* cubic CdTe (Pa-3): r²SCAN+rVV10 enthalpy of formation -0.46 eV atom⁻¹; vs lab value: CdTe (zincblende, F-43m): formation enthalpy = -22.1 kcal/mol
* orthorhombic ordered Na0.2Li0.8F (Cmc21): r²SCAN enthalpy of formation -3.09 eV atom⁻¹
* HgSe (P-3m1): r²SCAN+D4 enthalpy of formation -0.14 eV atom⁻¹; vs lab value: HgSe (α, F-43m): formation enthalpy = -57.011 kJ/mol (298 K)
* hexagonal Cu3Sb (P63/mmc): r²SCAN enthalpy of formation 0.09 eV atom⁻¹; vs lab value: Cu3Sb (phase not stated): formation enthalpy = -2.5 kcal/mol (298 K)
* monoclinic TiNbO3N (P21): r²SCAN enthalpy of formation -2.59 eV atom⁻¹
* rhombohedral SiTe (R3m): r²SCAN+rVV10 enthalpy of formation 0.24 eV atom⁻¹
* monoclinic NbAs2 (C2/m): r²SCAN enthalpy of formation -0.61 eV atom⁻¹
* tetragonal TiTaO4 (P-421m): r²SCAN+U enthalpy of formation -3.24 eV atom⁻¹
* cubic Al16Sb15Te (I-43m): r²SCAN enthalpy of formation -0.24 eV atom⁻¹
* hexagonal Li3In7 (P63mc): r²SCAN enthalpy of formation -0.15 eV atom⁻¹
* cubic Sc3TiN4 (Pm-3m): r²SCAN enthalpy of formation -2.10 eV atom⁻¹
* rhombohedral Sc2RuZn3 (R-3m): r²SCAN enthalpy of formation -0.47 eV atom⁻¹